{"compound": "C16H4F6P2Se2", "space_group": "P-1, no. 2", "system": "under an applied pressure of 6 GPa", "method": "HSE06+D3", "calculated smallest direct gap [eV]": 1.764}